Within optB88-vdW//rev-vdW-DF2, the reaction Ru(cymene)(tmm)* → Ru(CH2C(CH)CH2)(cymene)* + H* on Ru(0001) precovered with 7.5 O per nm² (1.59 nm² cell, cymene: p-cymene, tmm: trimethylenemethane) (remark: the same calculation in rev-vdW-DF2 missed its lab check on clean surfaces' barriers; any barrier to entering the layer is left out) is found to have a transition-state level on the energy profile, with the gas-phase reactant as zero of -1.14 eV.